Task: estimate the revTPSS result for tetragonal CdGeS2 (space group I4/mcm, no. 140) (biaxially strained by +3.6% in the (001) plane, cell otherwise fixed).
Answer: density of states at the Fermi level 0.362 states/eV per atom

Task: estimate the GFN1-xTB (tight binding) result for monoclinic ordered Ge0.5Si2.5N4 (space group Pm, no. 6) ((001) in-plane biaxial strain of -0.75%).
Answer: mean electron effective mass 0.85 m_e

Q: What does MS2 give for CuAgBrI (space group R3m) (on the lattice of NaAgBrI)?
A: The calculated smallest direct gap is 1.159 eV.

Q: What does PBE+D3(BJ) give for trigonal Se ((10-10) in-plane biaxial strain of -1.6%)?
A: The lowest optical phonon at the zone centre (negative if imaginary) is 131.1 cm⁻¹.

Task: estimate the PET-OMAD-S (machine-learned potential) result for tetragonal ordered GaP0.25As0.75 (space group I-42m, no. 121).
Answer: volume 22.0 Å³/atom

Task: estimate the PBE result for tetragonal SrFe2HfO6 (space group P4/mmm, no. 123).
Answer: lattice constant a 3.743 Å, lattice constant c 7.571 Å, density 7.419 g/cm³ and mean distance to the nearest neighbour 2.023 Å

Task: estimate the LDA (VWN) result for orthorhombic MnRuPtNi5 (space group Immm, no. 71).
Answer: net magnetic moment 0.82 μB/atom

Task: estimate the optB88-vdW result for orthorhombic Ti2Ta2NbVC6 (space group Amm2, no. 38) (-3% uniaxial strain parallel to [001]).
Answer: calculated band gap 0.00 eV

Q: What does HSE06@PBE give for monoclinic Ga4Al2SbPAs4 (space group C2, no. 5)?
A: The calculated band gap is 1.31 eV.

Task: estimate the HSE06@PBE result for orthorhombic ZnSiN2.
Answer: calculated smallest direct gap 5.202 eV

Task: estimate the r2SCAN result for Ba3ZrNb2O9 (space group P-3m1).
Answer: density of states within about 0.4 eV of the Fermi level 0.236 states/eV per atom

Task: estimate the rSCAN result for tetragonal ordered Al0.5Ga0.5P (space group P-4m2, no. 115) (-2.25% uniaxial strain parallel to [110]).
Answer: energy relative to the unstrained cell 3.106 meV/atom and uniaxial stress, positive in tension -2.107 GPa